Computed values

Compound, Case, Theory, Remark, Result
an As vacancy near the interface of Al2O3 on As-terminated In0.5Ga0.5As(001), "3.8 Å into the In0.5Ga0.5As from interface 1, the upper As-terminated (001) face of In0.5Ga0.5As against Al2O3, at a site bonded to 2 Ga + 2 In", HSE06, one site in one model; this method missed its lab check, isotropic Ga-69 hyperfine coupling of the atom with the most spin (charge state +2) 2166.6 MHz
"Ru(0001), with a quarter layer of O in hcp hollows (2×2)", "C atom (in C13H17HfO; bonded to 3 H and C; 1.7 Å above the adsorbate-free surface's top heavy atom) of reacted Hf(MeCp)2Me(OMe) (split into C13H17HfO (on O) and CH3 (on Ru)), coverage 0.57 per nm²", PBEsol ΔSCF on r2SCAN+rVV10 geometries, "its lab check passed, but had no case like this; other products may be lower", "core-level C 1s binding energy (from the Fermi level, calibrated to one measured line) 284.41 eV"